Calculated properties

PBEsol+SOC run on CoBaSeSO8 (Cm) (remark: doubtful: it includes the strain energy of another functional's geometry) finished: mixing enthalpy with respect to C2/m BaCoS2O8 and C2/m BaCoSe2O8 = 3.991 meV/atom